First-principles data

Within LAK + Boltzmann transport, Al-terminated CsCl-type NiAl(111) under a thin melt-quenched Al2O3 layer (layer atom density 51 per nm², sample mean (N = 2), simulation cell area 128 Å²) (remark: the same calculation in r2SCAN missed its lab check on pure metals; a learned potential made the layer) is found to have a diffuseness 1 - p of electron scattering (share of drift momentum lost, 0 if specular) of 0.823 and an added resistivity times thickness per surface of a thick film of 13.05 μΩ cm nm.

Within LAK + Boltzmann transport, CsCl-type RuSi(110) roughened by a half-monolayer strip of its own atoms between two straight steps (steps about 12.4 Å apart, 72 Å² surface cell) (remark: the same calculation in r2SCAN missed its lab check on pure metals) is found to have a diffuseness 1 - p of electron scattering (share of drift momentum lost, 0 if specular) of 0.467, an added resistivity times thickness per surface of a thick film (averaged over current directions) of 15.08 μΩ cm nm, an added resistivity times thickness per surface of a thick film (current along [001], parallel to the steps) of 8.75 μΩ cm nm and an added resistivity times thickness per surface of a thick film (current along [1-10], across the steps) of 21.33 μΩ cm nm.

Within PBEsol + spin-orbit coupling + Boltzmann transport, annealed fcc Ir(100) surface with 7.6 randomly deposited C atoms per nm² (2-sample average, 118 Å² lateral cell) (remark: the same calculation in r2SCAN missed its lab check) is found to have a diffuseness 1 - p of electron scattering (share of drift momentum lost, 0 if specular) of 0.719 and an added resistivity times thickness per surface of a thick film of 5.53 μΩ cm nm.

L12 Al3Zr(111) with a flat, clean surface (primitive surface cell) was studied in LAK + Boltzmann transport (remark: the same calculation in r2SCAN missed its lab check on pure metals), where its diffuseness 1 - p of electron scattering (share of drift momentum lost, 0 if specular) equals 0.486, its added resistivity times thickness per surface of a thick film equals 8.54 μΩ cm nm, its diffuseness 1 - p of electron scattering (share of drift momentum lost, 0 if specular) (before relaxation) equals 0.503 and its added resistivity times thickness per surface of a thick film (if it were fully diffuse) equals 17.58 μΩ cm nm.

Within PBEsol + Boltzmann transport, D019 Al3Y(0001) roughened by a half-monolayer strip of its own atoms between two straight steps (steps about 10.9 Å apart, 137 Å² surface cell) (remark: the same calculation in r2SCAN missed its lab check on pure metals) is found to have a diffuseness 1 - p of electron scattering (share of drift momentum lost, 0 if specular) of 0.622, an added resistivity times thickness per surface of a thick film (averaged over current directions) of 37.93 μΩ cm nm, an added resistivity times thickness per surface of a thick film (current along [11-20], parallel to the steps) of 35.57 μΩ cm nm and an added resistivity times thickness per surface of a thick film (current along [1-100], across the steps) of 40.23 μΩ cm nm.

Within LAK + Boltzmann transport, Pnma Rh2Si(010) roughened by 0.5 monolayer of its own atoms on random lattice sites (2-sample average, 80 Å² lateral cell) (remark: the same calculation in r2SCAN missed its lab check on pure metals; a wider cell would probably scatter more) is found to have a diffuseness 1 - p of electron scattering (share of drift momentum lost, 0 if specular) of 0.709, an added resistivity times thickness per surface of a thick film (averaged over current directions) of 16.99 μΩ cm nm, an added resistivity times thickness per surface of a thick film (current along [100]) of 22.54 μΩ cm nm and an added resistivity times thickness per surface of a thick film (current along [001]) of 11.44 μΩ cm nm.

MnP-type NiSi(010) roughened by 0.5 monolayer of its own atoms on random lattice sites (mean of 2 samples, 114 Å² surface cell) was studied in LAK + Boltzmann transport (remark: the same calculation in r2SCAN missed its lab check on pure metals), where its diffuseness 1 - p of electron scattering (share of drift momentum lost, 0 if specular) equals 0.854, its added resistivity times thickness per surface of a thick film (averaged over current directions) equals 18.57 μΩ cm nm, its added resistivity times thickness per surface of a thick film (current along [100]) equals 14.92 μΩ cm nm and its added resistivity times thickness per surface of a thick film (current along [001]) equals 22.23 μΩ cm nm.

Within PBEsol + spin-orbit coupling + Boltzmann transport, Os2Al3-type Os2Al3(110) with a flat, clean surface (single primitive cell in the surface plane, no lateral supercell) (remark: the same calculation in r2SCAN missed its lab check on pure metals) is found to have a diffuseness 1 - p of electron scattering (share of drift momentum lost, 0 if specular) of 0.325, an added resistivity times thickness per surface of a thick film (averaged over current directions) of 19.32 μΩ cm nm, an added resistivity times thickness per surface of a thick film (current along [1-10]) of 5.77 μΩ cm nm, an added resistivity times thickness per surface of a thick film (current along [001]) of 32.86 μΩ cm nm, a diffuseness 1 - p of electron scattering (share of drift momentum lost, 0 if specular) (before relaxation) of 0.260 and an added resistivity times thickness per surface of a thick film (if it were fully diffuse) of 59.43 μΩ cm nm.